DFT results

[r²SCAN] YC2 in P6/mmm, on the lattice of YB2: mean distance to the nearest neighbour = 2.175 Å, mean distance from the C site to its 3 nearest neighbours = 1.906 Å
[optB88-vdW] gallium telluride, two-dimensional structure: ionization potential = 5.4 eV